Simulation summary

N-adatom-decorated AlN(0001)-(2×2) covered with H apart from the reacting site, reaction C2H5* → C2H5(g) (desorption of a radical) at a surface N adatom, a neighbouring Al bears H, 1.00 nm² cell; rev-vdW-DF2//r²SCAN+rVV10 (remark: not checked against measurements); E_des 4.09 eV
isolated Mo adatom on Cu(100) whose top layer contains Zn at a fraction of 1/4; r²SCAN+rVV10 (remark: the added element's arrangement is assumed); energy change on swapping places with a surface atom -0.741 eV
W-for-Hf substitution at the (010)-plane 180° ferroelectric domain wall in o-phase (Pca2_1) Hf0.5Zr0.5O2, with the tetragonal pattern reversed and the polar layers in register, which is locally Pbca, cations ordered in planes that alternate along c, charge +2, defect at (0, 0, 0) of the non-polar parent's cell, one defect per 53 Å² of wall; r²SCAN on r²SCAN+rVV10 geometries (remark: not checked against measurements; uncorrected for its images' field, which can attract the wall); E_b to the domain wall (positive if attractive) -0.010 eV; abs(ΔE) between the two domains 0.000 eV
indium zinc oxide (amorphous, 1 In per 3 Zn), Zn atom (bonded to 4 O; to 5 O without the defect; 3.48 Å from the defect) at an O vacancy (charge +2; the missing O was bonded to 2 In and 2 Zn; nearest metals In at 1.6 Å, Zn at 2.8 Å, In at 2.8 Å, Zn at 3.2 Å and Zn at 3.2 Å); r²SCAN (remark: such values missed their lab check; a learned potential made the glass; includes a lasting rearrangement of the glass); ⁶⁷Zn quadrupolar coupling constant C_Q -14.7 MHz; electric-field-gradient (EFG) asymmetry η 0.53